Calculated properties

Crystal & Symmetry & Case & Functional & Remark & Result & measured \\
\hline
rhombohedral MgNi2In4(10-11) & R-3m, #166 & film 7.4 angstroms in thickness & DFT-HSE06 & doubtful & mean density of states in a window of roughly ±0.2 eV centred on E_F 0.418 states/eV per atom & - \\
orthorhombic Zn4SSeTe2 & Amm2, #38 & - & Stillinger-Weber (force field) & - & K_0 82 GPa & - \\
tetragonal NbCu2Zn3 & P4/mmm, #123 & Li_{Zn} defect (14-fold site), substituted fraction x = 1/12 & DFT-PBEsol & - & mean density of states in a window of roughly ±0.4 eV centred on E_F 0.360 states/eV per atom & - \\
hexagonal Mg4PtPdGe2 & P-6m2, #187 & - & DFT-r2SCAN & - & ΔE_f -0.52 eV/atom & - \\
monoclinic Ca2AlGeAs(0 1 0) & P21/m, #11 & film 12.7 angstroms in thickness & DFT-HSE06 & - & ionization potential 3.93 eV & - \\
K4MnCl6 & Im-3m & S substituting for Cl, 1 in 18 & DFT-r2SCAN & - & lattice constant a 8.881 angstrom; mean shortest interatomic distance from the doping site 2.228 angstrom; relative change in mean atomic volume 0.007 % & - \\
hexagonal CaO & P63/mmc, #194 & N_{O} defect, substituted fraction x = 1/16 & DFT-HSE06 & doubtful: the cell isn't fully relaxed & calculated width of the largest electronic gap close to E_F 2.367 eV; calculated E_LUMO − E_HOMO 2.367 eV; net magnetic moment of the simulation cell (spin only) 1 μB; largest atomic spin magnetic moment 0.805 μB & undoped CaO (rocksalt, Fm-3m): band gap 6.9 eV \\
HgZn4Te5 & I-4m2 & (100) surface, 4.4 Å film & DFT-HSE06 & - & surface energy 0.18 J m-2 & - \\
MgHgZnS3 & P3m1 & - & DFT (LDA) & - & calculated width of the largest electronic gap close to E_F 0.762 eV; calculated E_LUMO − E_HOMO 0.762 eV & - \\
rhombohedral HfTi4Al2C3 & R-3m, #166 & neutral Al_{C} defect (next to 6 Ti), supercell size: 40 atoms, reference: pure elements & SevenNet-0 (machine-learned potential) & - & E_f 5.12 eV & - \\
monoclinic Hg3ZnS4(0 1 0) & Cm, #8 & film 10.1 angstroms in thickness & Stillinger-Weber (force field) & - & surface energy 0.76 J m-2 & - \\
hexagonal La3PuBr12 & P-6, #174 & - & DFT-PBEsol & - & net magnetic moment μ 0.31 μ_B/atom & - \\